Simulation summary

crystal & space group & method & result \\
\hline
Ag$_{2}$CdSnTe$_{3}$S & No. 8 & r²SCAN+SOC & SOC-induced valence-band spin splitting 89 meV; valence-band linear Rashba/Dresselhaus spin-splitting coefficient 2.1 eV Å; conduction-band spin splitting Δ$_{c}$ 67 meV; CB spin-splitting coefficient α 2.0 eV Å \\
UHg$_2$F$_6$ & P-31m & r²SCAN+rVV10 & volume per atom 17.1 Å^3/atom \\